{"compound": "orthorhombic AlB7N8", "space_group": "Pmm2", "method": "rev-vdW-DF2", "remark": "doubtful", "electron effective mass m* [m_e]": 0.93}
{"compound": "trigonal Ba3HfTi2O9", "space_group": "P-3m1", "method": "mBJ", "electron effective mass m* [m_e]": 0.94}
{"compound": "tetragonal HfZr2SiO8", "space_group": "I-4", "system": "+3% shear deformation between [001] and [100]", "method": "DFT-PBE", "remark": "doubtful", "electron effective mass m* [m_e]": 2.91}
{"compound": "Sr3VMnO8", "space_group": "R3m", "system": "+1% biaxial strain in the (0001) plane", "method": "DFT-PBEsol", "electron effective mass m* [m_e]": 1.80}
{"compound": "trigonal AlBN2", "space_group": "P3m1", "system": "P = 10 GPa", "method": "DFT (LDA)", "remark": "doubtful", "electron effective mass m* [m_e]": 0.66}
{"compound": "trigonal W2Mo2Se3Te5", "space_group": "P3m1", "system": "under uniaxial strain of +2% in the [0001] direction, other dimensions fixed", "method": "GLLB-SC", "electron effective mass m* [m_e]": 0.44}
{"compound": "HfSiC2", "space_group": "P3m1", "method": "DFT-PBEsol", "remark": "doubtful", "electron effective mass m* [m_e]": 0.60}
{"compound": "PbCdSSe", "space_group": "P3m1", "method": "DFT-r2SCAN", "electron effective mass m* [m_e]": 0.28}